DFT results

Task: estimate the HSE06 hybrid DFT result for BaSrGeSi3 in Pnma.
Answer: calculated smallest valence-to-conduction band separation at the same k-point 1.21 eV and calculated SOC-corrected band gap 1.10 eV

Task: estimate the HSE06 hybrid DFT result for NiZnO2 in R-3m.
Answer: calculated smallest valence-to-conduction band separation at the same k-point 3.35 eV, D_calc 6.87 g cm⁻³ and decomposition energy (negative if stable) 77 meV/atom

Task: estimate the HSE06 hybrid DFT result for WSc2O6 in P42/mnm.
Answer: calculated smallest valence-to-conduction band separation at the same k-point 3.95 eV and calculated SOC-corrected band gap 3.86 eV

Q: What does HSE06 hybrid DFT give for PbCa3S4 in Cmmm?
A: The calculated smallest valence-to-conduction band separation at the same k-point is 3.30 eV and the calculated SOC-corrected band gap is 2.92 eV.

Task: estimate the HSE06 hybrid DFT result for BaCu2O4 in Pnma.
Answer: calculated smallest valence-to-conduction band separation at the same k-point 3.20 eV

Q: What does HSE06 hybrid DFT give for ZnCdCa3As2S2 in P2/m?
A: The calculated smallest valence-to-conduction band separation at the same k-point is 1.72 eV and the calculated SOC-corrected band gap is 1.59 eV.

Task: estimate the HSE06 hybrid DFT result for TaBa2As3 in C2/c.
Answer: calculated smallest valence-to-conduction band separation at the same k-point 0.97 eV

Task: estimate the HSE06 hybrid DFT result for Ga3Fe in P42/mnm.
Answer: calculated smallest valence-to-conduction band separation at the same k-point 1.54 eV and calculated SOC-corrected band gap 0.94 eV

Q: What does HSE06 hybrid DFT give for Be2AsBr in Pna21?
A: The calculated smallest valence-to-conduction band separation at the same k-point is 3.69 eV and the calculated SOC-corrected band gap is 3.35 eV.

Q: What does HSE06 hybrid DFT give for CaSrBaLi4Si2N6 in C2?
A: The calculated smallest valence-to-conduction band separation at the same k-point is 3.19 eV and the calculated SOC-corrected band gap is 3.15 eV.

Task: estimate the HSE06 hybrid DFT result for ZrZnN2 in R-3m.
Answer: calculated smallest valence-to-conduction band separation at the same k-point 3.52 eV and D_calc 6.80 g cm⁻³

Q: What does HSE06 hybrid DFT give for V2TiO7 in Pa-3?
A: The calculated smallest valence-to-conduction band separation at the same k-point is 3.45 eV.